DFT results

r2SCAN+DMFT at 600 K with a fixed double counting gives Li3 Mn3 Sn2 (P$\bar{3}$m1, trigonal) a change in resistivity ρ on lowering the assumed scattering rate from Γ to Γ/10 of 1 %, a DMFT power factor in the paramagnetic state at 600 K of 0.5 μW/(cm K²) and a paramagnetic DMFT electronic thermal conductivity at 600 K of 5.9 W m⁻¹ K⁻¹.
r2SCAN+DMFT at 600 K with J = 0.88 eV and a fixed double counting predicts that MoPt2-type CrNi$_{2}$ (j: 0.88, double counting: fixed, bands: r2scan, kelvin: 600) has a change in resistivity ρ on lowering the assumed scattering rate from Γ to Γ/10 of 25 % and a paramagnetic DMFT electronic thermal conductivity at 600 K of 18.9 W m⁻¹ K⁻¹.
r2SCAN+DMFT at 600 K with a fixed double counting gives C1 Er1 Fe1 (P4$_{2}$/mmc, tetragonal) a change in resistivity ρ on lowering the assumed scattering rate from Γ to Γ/10 of 35 % and a paramagnetic DMFT electronic thermal conductivity at 600 K of 11.7 W m⁻¹ K⁻¹.
r2SCAN+DMFT at 600 K predicts that Al1 Co1 O2 (R$\bar{3}$m, rhombohedral) (double counting: following, bands: r2scan, kelvin: 600) has a change in resistivity ρ on lowering the assumed scattering rate from Γ to Γ/10 of 14 %, a DMFT power factor in the paramagnetic state at 600 K of 0.0 μW/(cm K²) and a paramagnetic DMFT electronic thermal conductivity at 600 K of 4.9 W m⁻¹ K⁻¹.
r2SCAN+DMFT at 600 K with a fixed double counting predicts that Al2 B2 Mn2 Ni1 (P2/m, monoclinic) (double counting: fixed, bands: r2scan, kelvin: 600) has a change in resistivity ρ on lowering the assumed scattering rate from Γ to Γ/10 of 49 %.
r2SCAN+DMFT at 900 K with a fixed double counting predicts that Fe1 Ge7 Mn8 N16 (P$\bar{4}$, tetragonal) (double counting: fixed, bands: r2scan, kelvin: 900) has a change in resistivity ρ on lowering the assumed scattering rate from Γ to Γ/10 of 21 %, a DMFT power factor in the paramagnetic state at 900 K of 0.0 μW/(cm K²) and a paramagnetic DMFT electronic thermal conductivity at 900 K of 0.9 W m⁻¹ K⁻¹.
r2SCAN+DMFT at 600 K with a fixed double counting gives C1 Fe1 La1 (P4$_{2}$/mmc, tetragonal) (double counting: fixed, bands: r2scan, kelvin: 600) a change in resistivity ρ on lowering the assumed scattering rate from Γ to Γ/10 of 13 %, a DMFT power factor in the paramagnetic state at 600 K of 0.0 μW/(cm K²) and a paramagnetic DMFT electronic thermal conductivity at 600 K of 6.0 W m⁻¹ K⁻¹.
r2SCAN+DMFT at 600 K with a fixed double counting predicts that Fe4 Ni3 (P$\bar{1}$, triclinic) has a change in resistivity ρ on lowering the assumed scattering rate from Γ to Γ/10 of 6 %, a DMFT power factor in the paramagnetic state at 600 K of 0.0 μW/(cm K²) and a paramagnetic DMFT electronic thermal conductivity at 600 K of 18.4 W m⁻¹ K⁻¹.
r2SCAN+DMFT at 600 K with a fixed double counting gives Co1 Fe1 Ga1 Ni1 (F$\bar{4}$3m, cubic) (double counting: fixed, bands: r2scan, kelvin: 600) a change in resistivity ρ on lowering the assumed scattering rate from Γ to Γ/10 of 5 %, a DMFT power factor in the paramagnetic state at 600 K of 4.0 μW/(cm K²) and a paramagnetic DMFT electronic thermal conductivity at 600 K of 9.8 W m⁻¹ K⁻¹.
r2SCAN+DMFT at 600 K with a fixed double counting predicts that Co1 Zn1 (C222$_{1}$, orthorhombic) (double counting: fixed, bands: r2scan, kelvin: 600) has a change in resistivity ρ on lowering the assumed scattering rate from Γ to Γ/10 of 8 % and a paramagnetic DMFT electronic thermal conductivity at 600 K of 11.4 W m⁻¹ K⁻¹.
r2SCAN+DMFT at 600 K gives Y$_{2}$Ir$_{2}$O$_{7}$ (yttrium iridate) (Fd$\bar{3}$m, cubic) (double counting: following, bands: r2scan, kelvin: 600) a change in resistivity ρ on lowering the assumed scattering rate from Γ to Γ/10 of 43 % and a paramagnetic DMFT electronic thermal conductivity at 600 K of 2.7 W m⁻¹ K⁻¹.
r2SCAN+DMFT at 600 K with no U on the anions and a fixed double counting gives As1 Mn4 Te2 (I4/mmm, tetragonal) (double counting: fixed, bands: r2scan, kelvin: 600) a change in resistivity ρ on lowering the assumed scattering rate from Γ to Γ/10 of 0.00 %, a DMFT power factor in the paramagnetic state at 600 K of 0.9 μW/(cm K²) and a paramagnetic DMFT electronic thermal conductivity at 600 K of 1.5 W m⁻¹ K⁻¹.